silicon (Si), rhenium substitutional, charge +1, spin 1, about Td symmetry, nucleus: Re with 4 Si at 2.41 Å, part of the defect and with the most spin
functional: HSE06
remark: transition-metal guests' couplings missed their lab check; a mean over unlike nuclei or directions; the orbital term is left out, and may be large
principal ¹⁸⁷Re hyperfine coupling constant of smallest magnitude: 23.4 MHz
¹⁸⁷Re A-tensor principal component (second largest in magnitude): 23.4 MHz
¹⁸⁷Re A-tensor principal component (largest in magnitude): 23.4 MHz
core-polarization part of the isotropic ¹⁸⁷Re hyperfine coupling: -1335 MHz